| crystal | system | method | remark | vertical electron affinity [eV] |
|---|---|---|---|---|
| gaseous RhOI2 | name: diiodooxorhodium | CCSD(T)//ωB97X-D3(BJ) | not checked against measurements; probably a little low, as the bonds to iodine come out too short | 2.86 |